DFT results

CaMn2Sb2 (P-3m1), Pb_{Sb} center, 1 out of 12
functional: DFT (PBEsol)
remark: doubtful
total spin moment ms of the cell: 0.254 μB
largest local spin magnetic moment μ_spin: 4.180 μB

niningerite (magnesium sulfide), (110) slab, 5.5-Å-thick slab
functional: DFT (PBEsol)
mean NN distance: 2.536 angstrom
extent of the slab's atomic coordinates along the surface normal: 3.701 angstrom
minimum interatomic distance: 2.477 angstrom